| Compound | Space group | Method | Result |
|---|---|---|---|
| CaLa₂ThN₄ | I4/mmm, tetragonal | hybrid DFT (HSE06) | theoretical width of the largest electronic gap close to E_F 1.128 eV; theoretical electronic gap between occupied and empty levels 1.128 eV |
| Si₆C₅Ge | Pm, monoclinic | HSEsol | D(E) averaged from about 0.4 eV below to about 0.4 eV above E_F 0.071 states/eV per atom |